EV93 gives the (100) surface of ordered Ga0.5Al0.5N [Pna21] (8.2 Å film) a calculated smallest direct gap of 2.344 eV.

r2SCAN predicts that O7 P1 V3 [R3m] has a largest spin moment on one atom of 1.632 μB.

PBEsol predicts that H_i^0 in Al1 Y2 Zn1 [P4/mmm] (32-atom cell, from the pure elements) has a defect formation energy of -0.41 eV.

r2SCAN predicts that the (001) surface of Cr1 N5 Ti4 [I4/mmm] (10.4 Å film) (remark: not the ground state) has a mean distance to the nearest neighbour of 2.066 Å, a distance between the film's outermost nuclei of 8.511 Å and a shortest distance between two atoms of 2.024 Å.

LDA predicts that the (010) surface of Ba1 O6 Ta2 [C2/m] (7.8 Å film) has a calculated smallest direct gap of 3.667 eV. Experiment gives bulk Ba1 O6 Ta2 (tetragonal, P4/mbm) a band gap of 3.8 eV.

r²SCAN+SOC predicts that Cd_Li in Bi1 Li1 Sr1 [P4/nmm] (1 in 8) has a substitution energy of 1.40 eV.

LDA gives CsCl-type TmCd [Pm-3m] a net moment of 0.69 μB per atom.

HSE06 predicts that the (100) surface of As2 K1 O1 Rb1 Sc2 [I4mm] (8.7 Å film) has an electron affinity of 1.47 eV.

optPBE-vdW gives K2MgCoH6 [P-3] a density of states within about 0.4 eV of the Fermi level of 0.288 states/eV per atom.

r²SCAN+rVV10 gives a sheet of SnGeSSe [P21/m] (2 layers) a mean distance to the nearest neighbour of 2.518 Å, a height between the outermost atoms of 19.34 Å and a mean spacing of the layers of 11.18 Å.

PBEsol gives N2 Nb1 O1 Y1 [Ima2] a mean electronic relative permittivity of 10.52 and a long-wavelength refractive index (mean over directions) of 3.243.

MS0 gives Ti_In in Al4 As3 In1 P2 [I-4m2] (1 in 5) a net spin moment of the cell of 1.001 μB and a largest spin moment on one atom of 0.915 μB.